DFT results

Na4SrS2F2 [P4/mmm] was studied in PBE+D4, where its hole mass (harmonic mean over directions) equals 1.789 m_e. ZnSnO3 (zinc tin oxide) [R3c] was studied in PW91 (remark: doubtful), where its hole mass (harmonic mean over directions) equals 2.429 m_e. ordered Bi2S1.5Te1.5 [Cm] was studied in PBE+D3(BJ), where its hole mass (harmonic mean over directions) equals 0.308 m_e. Within DFT (LDA), AgMgHBr2 [Pmmm] is found to have a hole mass (harmonic mean over directions) of 0.850 m_e.